monoclinic IrLa<sub>4</sub>Si (P2<sub>1</sub>/m, no. 11) by r²SCAN -> mean Bader basin volume V<sub>Bader</sub> of La 27.8 Å^3, mean Bader basin volume V<sub>Bader</sub> of Ir 35.4 Å^3, mean Bader basin volume V<sub>Bader</sub> of Si 36.2 Å^3
trigonal PbLiCsCl<sub>6</sub> (P312, no. 149) by r²SCAN+rVV10 -> mean Bader basin volume V<sub>Bader</sub> of Cs 38.8 Å^3, mean Bader basin volume V<sub>Bader</sub> of Li 3.6 Å^3, mean Bader basin volume V<sub>Bader</sub> of Pb 16.4 Å^3, mean Bader basin volume V<sub>Bader</sub> of Cl 33.2 Å^3